First-principles data

r²SCAN+U gives Cs2TlCuF6 [I4/mmm] a nearest neighbours (Cu–F) of 1.94 Å, a nearest neighbours (Tl–F) of 2.33 Å and a nearest neighbours (Cs–F) of 3.09 Å. r²SCAN+rVV10 gives Y7OsBr12 [R-3] a nearest neighbours (Y–Os) of 2.66 Å and a nearest neighbours (Y–Br) of 2.82 Å. r²SCAN gives La3Ru2Zn [P4/mmm] a nearest neighbours (La–Ru) of 3.03 Å and a nearest neighbours (La–Zn) of 3.28 Å. r²SCAN predicts that Ca3Co4Sn13 [Pm-3n] has a nearest neighbours (Co–Sn) of 2.59 Å, a nearest neighbours (Sn–Sn) of 3.03 Å and a nearest neighbours (Ca–Sn) of 3.30 Å. r²SCAN+rVV10 predicts that Cs5BrF4 [C2/m] has a nearest neighbours (Cs–F) of 2.88 Å and a nearest neighbours (Cs–Br) of 3.44 Å. r²SCAN+rVV10 predicts that Fr2LiCmI6 [Fm-3m] has a nearest neighbours (Li–I) of 2.94 Å, a nearest neighbours (Cm–I) of 3.05 Å and a nearest neighbours (Fr–I) of 4.24 Å. r²SCAN gives Rh3Sb [I4/mmm] a nearest neighbours (Rh–Rh) of 2.75 Å and a nearest neighbours (Rh–Sb) of 2.75 Å. r²SCAN+U gives K4NpPu3O12 [C2/m] a nearest neighbours (Np–O) of 2.05 Å, a nearest neighbours (Pu–O) of 2.08 Å and a nearest neighbours (K–O) of 2.92 Å. r²SCAN predicts that Cr3Pd12In [P4/mmm] has a nearest neighbours (Pd–Pd) of 2.74 Å, a nearest neighbours (Cr–Pd) of 2.75 Å and a nearest neighbours (Pd–In) of 2.77 Å. r²SCAN gives MnPd7Sb2As2 [I4/mmm] a nearest neighbours (Pd–As) of 2.44 Å, a nearest neighbours (Pd–Sb) of 2.68 Å and a nearest neighbours (Mn–Pd) of 2.75 Å. r²SCAN+rVV10 gives Al(SO4)(OH)·3H2O [P-1] a nearest neighbours (H–O) of 0.97 Å, a nearest neighbours (S–O) of 1.46 Å and a nearest neighbours (Al–O) of 1.87 Å. r²SCAN predicts that Pd3CuZn6 [P21/m] has a nearest neighbours (Cu–Zn) of 2.51 Å, a nearest neighbours (Pd–Zn) of 2.56 Å and a nearest neighbours (Zn–Zn) of 2.63 Å. r²SCAN predicts that Pt2Zn3In2 [P63/mmc] has a nearest neighbours (Pt–Zn) of 2.51 Å, a nearest neighbours (Zn–Zn) of 2.53 Å and a nearest neighbours (Pt–In) of 2.75 Å. r²SCAN predicts that Y2CoGe2 [C2/m] has a nearest neighbours (Co–Ge) of 2.38 Å and a nearest neighbours (Y–Ge) of 2.92 Å. r²SCAN+rVV10 gives AgInHfTe3 [P21/m] a nearest neighbours (Ag–Te) of 2.76 Å, a nearest neighbours (Hf–Te) of 2.84 Å and a nearest neighbours (In–Te) of 3.36 Å. r²SCAN gives ScTiRuIr [F-43m] a nearest neighbours (Sc–Ir) of 2.72 Å, a nearest neighbours (Sc–Ru) of 2.72 Å and a nearest neighbours (Ti–Ru) of 2.72 Å. r²SCAN gives CuNbF6 [R-3] a nearest neighbours (Nb–F) of 1.92 Å and a nearest neighbours (Cu–F) of 2.13 Å. r²SCAN predicts that Rb2AlH2F3 [Cmmm] has a nearest neighbours (Al–H) of 1.70 Å, a nearest neighbours (Al–F) of 1.82 Å and a nearest neighbours (Rb–F) of 2.88 Å. r²SCAN predicts that Mg2Ni3P [P63/mmc] has a nearest neighbours (Ni–P) of 2.30 Å and a nearest neighbours (Mg–Ni) of 2.66 Å. r²SCAN gives LaScRuO6 [P312] a nearest neighbours (Ru–O) of 1.92 Å, a nearest neighbours (Sc–O) of 2.09 Å and a nearest neighbours (La–O) of 2.44 Å. r²SCAN+U gives BiCu3Mn4O12 [Im-3] a nearest neighbours (Mn–O) of 1.93 Å, a nearest neighbours (Cu–O) of 1.96 Å and a nearest neighbours (Bi–O) of 2.57 Å. r²SCAN+rVV10 gives Fe4S5 [P4/n] a nearest neighbours (Fe–S) of 2.24 Å. r²SCAN gives KRaSiO3(OH) [P21] a nearest neighbours (H–O) of 1.00 Å, a nearest neighbours (Si–O) of 1.61 Å, a nearest neighbours (K–O) of 2.62 Å and a nearest neighbours (Ra–O) of 2.71 Å. r²SCAN gives Sr(BrO3)2·H2O [C2/c] a nearest neighbours (H–O) of 0.97 Å, a nearest neighbours (Br–O) of 1.65 Å and a nearest neighbours (Sr–O) of 2.50 Å.